First-principles data

Within DFT-r2SCAN, a Zn atom (bonded to 4 O; 3.83 Å from the defect) at interstitial H (charge +1; as a hydroxyl; nearest metals Zn at 2.5 Å, Zn at 2.5 Å, Zn at 2.6 Å, Zn at 2.6 Å and Zn at 2.6 Å) in a-InZnO (In:Zn = 1:3) (remark: such values missed their lab check; a learned potential made the glass; includes a lasting rearrangement of the glass) is found to have a ⁶⁷Zn quadrupole coupling C_Q (eQV_zz/h) of 13.8 MHz and a quadrupolar asymmetry parameter ηQ of 0.75.

A Zn atom (bonded to 5 O; 3.70 Å from the defect) at interstitial H (charge +1; as a hydroxyl; nearest metals Zn at 2.4 Å, Ga at 2.6 Å, Ga at 2.6 Å, In at 3.1 Å and Zn at 3.2 Å) in low-density non-crystalline InGaZnO4 (mass density 5.53 g/cm³) was studied in DFT-r2SCAN (remark: such values missed their lab check; a learned potential made the glass), where its ⁶⁷Zn quadrupole coupling C_Q (eQV_zz/h) equals -20.6 MHz and its quadrupolar asymmetry parameter ηQ equals 0.59.

Within r2SCAN with semicore states, a Zn atom (bonded to 4 O at 1.87 to 2.09 Å) in amorphous In-Zn oxide (In:Zn = 1:1) (defect-free, quenched sample 4) (remark: such values missed their lab check; a learned potential made the glass) is found to have a ⁶⁷Zn quadrupole coupling C_Q (eQV_zz/h) of 29.4 MHz.

Within LAK on r2SCAN geometries, a Zn atom (with a share of the trapped electrons; neighbours O at 2.00, 2.18 and 2.19 Å; nearest metal In at 2.56 Å; 1.62 Å from the defect) at an O vacancy holding one H (charge -1; as H on metal; the missing O was bonded to 1 In and 2 Zn; nearest metals Zn at 1.6 Å, Zn at 1.9 Å, In at 2.0 Å, Zn at 3.0 Å and Zn at 3.1 Å) in amorphous 1:1:2 indium-gallium-zinc oxide (remark: such values missed their lab check; a learned potential made the glass; it may ionize in a larger cell; metals trap two of the electrons, and in HSE06 such forms are almost never as stable as charge +1) is found to have a ⁶⁷Zn quadrupole coupling C_Q (eQV_zz/h) of -23.9 MHz and a quadrupolar asymmetry parameter ηQ of 0.78.

A Zn atom (bonded to 5 O at 1.94 to 2.29 Å) in amorphous 3:1:2 indium-gallium-zinc oxide (quenched structure 2, no defects) was studied in r2SCAN with semicore states (remark: such values missed their lab check; a learned potential made the glass), where its ⁶⁷Zn quadrupole coupling C_Q (eQV_zz/h) equals 26.8 MHz.

A Zn atom (bonded to 5 O; 3.22 Å from the defect) at interstitial H (charge -1; as H on metal; nearest metals In at 1.9 Å, In at 1.9 Å, Ga at 2.8 Å, Ga at 2.9 Å and In at 3.2 Å) in amorphous 4:2:3 indium-gallium-zinc oxide was studied in DFT-r2SCAN (remark: such values missed their lab check; a learned potential made the glass; usually not the lowest form at this charge), where its ⁶⁷Zn quadrupole coupling C_Q (eQV_zz/h) equals 14.6 MHz and its quadrupolar asymmetry parameter ηQ equals 0.28.

Within HSE06 on r2SCAN geometries, a Zn atom (bonded to 4 O; 2.90 Å from the defect) at interstitial H (charge -1; as H on metal; nearest metals Zn at 1.6 Å, Zn at 1.9 Å, Zn at 2.6 Å, Zn at 2.8 Å and Zn at 2.9 Å) in amorphous 1:1:4 indium-gallium-zinc oxide (remark: such values missed their lab check; a learned potential made the glass; usually not the lowest form at this charge; includes a lasting rearrangement of the glass) is found to have a ⁶⁷Zn quadrupole coupling C_Q (eQV_zz/h) of 23.2 MHz.

A Zn atom (bonded to 4 O; 3.95 Å from the defect) at an O vacancy (charge 0; the missing O was bonded to 2 In, 1 Ga and 1 Zn; nearest metals Ga at 1.6 Å, In at 1.8 Å, Zn at 2.3 Å, In at 2.7 Å and In at 3.5 Å) in amorphous 5:1:6 indium-gallium-zinc oxide was studied in LAK on r2SCAN geometries (remark: such values missed their lab check; a learned potential made the glass), where its ⁶⁷Zn quadrupole coupling C_Q (eQV_zz/h) equals -21.0 MHz.

Within DFT-r2SCAN, a Zn atom (neighbours O at 1.91, 1.91 and 2.06 Å; H at 1.64 Å; nearest metal Ga at 3.01 Å; 1.64 Å from the defect) at an O vacancy holding one H (charge -1; as H on metal; the missing O was bonded to 3 In and 1 Zn; nearest metals Ga at 1.7 Å, In at 1.7 Å, In at 2.5 Å, In at 2.9 Å and Zn at 3.2 Å) in amorphous 4:1:1 indium-gallium-zinc oxide (remark: such values missed their lab check; a learned potential made the glass; metals trap two of the electrons, and in HSE06 such forms are almost never as stable as charge +1; the sign means little, as η is near 1) is found to have a ⁶⁷Zn quadrupole coupling C_Q (eQV_zz/h) of -18.3 MHz and a quadrupolar asymmetry parameter ηQ of 0.95.

Within DFT-r2SCAN, a Zn atom (bonded to 4 O; 3.75 Å from the defect) at an O vacancy (charge +2; the missing O was bonded to 1 Ga and 3 Zn; nearest metals Zn at 2.1 Å, Ga at 2.3 Å, Zn at 2.5 Å, Zn at 2.6 Å and Zn at 3.1 Å) in amorphous 1:3:6 indium-gallium-zinc oxide (remark: such values missed their lab check; a learned potential made the glass; includes a lasting rearrangement of the glass) is found to have a ⁶⁷Zn quadrupole coupling C_Q (eQV_zz/h) of 32.7 MHz and a quadrupolar asymmetry parameter ηQ of 0.79.

A Zn atom (bonded to 4 O; 3.22 Å from the defect) at interstitial H (charge -1; as H on metal; nearest metals Zn at 1.6 Å, Ga at 2.6 Å, Ga at 2.7 Å, Ga at 3.1 Å and Ga at 3.1 Å) in amorphous 2:3:1 indium-gallium-zinc oxide was studied in LAK on r2SCAN geometries (remark: such values missed their lab check; a learned potential made the glass; usually not the lowest form at this charge), where its ⁶⁷Zn quadrupole coupling C_Q (eQV_zz/h) equals -18.2 MHz.

A Zn atom (bonded to 4 O; 2.26 Å from the defect) at an O vacancy holding one H (charge +1; as H on metal; the missing O was bonded to 1 In and 4 Zn; nearest metals Zn at 1.8 Å, Zn at 2.2 Å, In at 2.2 Å, Zn at 2.6 Å and Zn at 2.7 Å) in amorphous In-Zn oxide (In:Zn = 1:5) was studied in LAK on r2SCAN geometries (remark: such values missed their lab check; a learned potential made the glass; the sign means little, as η is near 1), where its ⁶⁷Zn quadrupole coupling C_Q (eQV_zz/h) equals 9.2 MHz.

Within LAK on r2SCAN geometries, a Zn atom (bonded to 4 O at 1.89 to 2.06 Å) in amorphous 5:1:3 indium-gallium-zinc oxide (quenched structure 3, no defects) (remark: such values missed their lab check; a learned potential made the glass) is found to have a ⁶⁷Zn quadrupole coupling C_Q (eQV_zz/h) of 24.0 MHz.

Within r2SCAN with semicore states, a Zn atom (bonded to 4 O at 1.90 to 2.08 Å) in a-InZnO (In:Zn = 1:2) (quenched structure 2, no defects) (remark: such values missed their lab check; a learned potential made the glass) is found to have a ⁶⁷Zn quadrupole coupling C_Q (eQV_zz/h) of 23.5 MHz.

A Zn atom (bonded to 4 O at 1.93 to 2.06 Å) (the lower in coupling of 2 such) in a-GaZnO (Ga:Zn = 1:5) (quenched structure 1, no defects) was studied in HSE06 on r2SCAN geometries (remark: such values missed their lab check; a learned potential made the glass), where its ⁶⁷Zn quadrupole coupling C_Q (eQV_zz/h) equals -15.6 MHz.

Within LAK on r2SCAN geometries, a Zn atom (bonded to 4 O; 3.62 Å from the defect) at an O vacancy holding one H (charge -1; as H on metal; the missing O was bonded to 2 Ga and 1 Zn; nearest metals Ga at 1.6 Å, Ga at 1.7 Å, Zn at 2.1 Å, Zn at 2.6 Å and Zn at 3.5 Å) in a-GaZnO (Ga:Zn = 1:2) (remark: such values missed their lab check; a learned potential made the glass; metals trap two of the electrons, and in HSE06 such forms are almost never as stable as charge +1) is found to have a ⁶⁷Zn quadrupole coupling C_Q (eQV_zz/h) of 31.5 MHz.